DFT results

According to LDA, the (001) surface plane of lead fluoride PbF₃ in Fm3̄m, No. 225 (9.0 Å thin film) has a VBM depth below vacuum of 8.72 eV.
At the BEEF-vdW level, Rh at the In position (Rh_In) in TlSe-type In₀.₅Ga₀.₅Te (1/8 substitution) shows a calculated energy gap between occupied and unoccupied states of 0.000 eV.
At the LDA level, an ultrathin sheet of ordered MoS₀.₅SeTe₀.₅ in Cm, No. 8 (1-layer) (remark: doubtful) shows an electron affinity of 3.81 eV.
At the PBEsol level, the sodium iron bismuth oxide NaFe₂BiO₆ in R3, No. 146 (remark: doubtful: the moment doesn't fit the electron count, so bands are partly filled on this k-mesh) shows an electronic density of states near the Fermi level (within about 0.4 eV) of 0.358 states/eV per atom, a spin polarization P close to the Fermi level of -25.14 % and a maximum atom-resolved spin moment of 2.602 Bohr magnetons.
According to r2SCAN, the (010) surface of Pd3As2 in Ibam (10.2 Å film) has a calculated band-gap energy of 0.00 eV.
At the HSE06 level, TiMo₂Al intermetallic in F4̄3m, No. 216 shows a calculated band-gap energy of 0.00 eV.
At the BEEF-vdW level, a film, in (110) orientation, of MnAu₈Cu₂ intermetallic (thickness ≈ 8 Å, indices referred to the ordered cell, Hg substituted for the outermost Au) shows a calculated band-gap energy of 0.00 eV.
According to SCAN+rVV10, the (101̄0) surface plane of yttrium palladium gallium germanide Y₃Pd₂Ga₃Ge in P6̄2m, No. 189 (6.4 Å thin film) (remark: doubtful: it includes the strain energy of another functional's geometry) has a specific surface energy of 1.62 J/m2.
According to HISS, Ti5TaRu6 in Immm (remark: doubtful: the average over energy may be far from the value at the Fermi level itself, and can even change the other way) has an electronic density of states near the Fermi level (within about 0.4 eV) of 0.180 states/eV per atom.
According to vdW-DF, a neutral vacancy on the Si sublattice (V_Si) (site 3 of 4) in titanium platinum silicide Ti₃PtSi₄ in Pm, No. 6 (relative to the pure elements, supercell of 32 atoms) (remark: doubtful: it includes the strain energy of another functional's geometry) has a formation enthalpy of 0.19 eV.
At the optB88-vdW level, the (110) surface plane of strontium magnesium germanide SrMgGe₃ in Cmcm, No. 63 (8.5 Å thin film) (remark: doubtful: it includes the strain energy of another functional's geometry) shows a specific surface energy of 0.95 J/m2.
According to rVV10, the (110) CsCl-type VRu surface (12.6 Å thin film) (remark: doubtful: it includes the strain energy of another functional's geometry) has a specific surface energy of 2.49 J/m2.
According to r2SCAN, the (100) surface plane of Ag₂ZnIn intermetallic in I4/mmm, No. 139 (8.3 Å thin film) has a work function Φ of 4.30 eV.
At the PET-MAD-S 1.6+D3(BJ) (machine-learned potential) level, the (110) AgBSe₂ surface in I4̄2d, No. 122 (6.0 Å thin film) shows a specific surface energy of 0.41 J/m2.
At the PBEsol level, Ru₂PO₅ in I4₁/amd, No. 141 shows an electronic density of states near the Fermi level (within about 0.4 eV) of 0.199 states/eV per atom.
According to GAM, the (010) surface of Ti2Se3 in P21/m (8.8 Å film) (remark: doubtful: it includes the strain energy of another functional's geometry) has a specific surface energy of 0.39 J/m2.